Simulation summary

Within HSEsol, a 2D form of BiSbSnTe4 (R3m) (2L) is found to have a theoretical energy band gap of 0.66 eV.